Simulation summary

3C-SiC (F-43m), O on C's site, charge +2, no free-carrier scattering, 1e20 defects/cm³ / HSE06 (partly with r2SCAN force constants) + T-matrix and Boltzmann transport (remark: the same calculation in r2SCAN missed its lab check on dopants that give free carriers; the defect's scattering is probably a little low; may not be converged in the phonon mesh) / lattice thermal conductivity at 300 K (with only the defect's force-constant change) 293 W/(m K)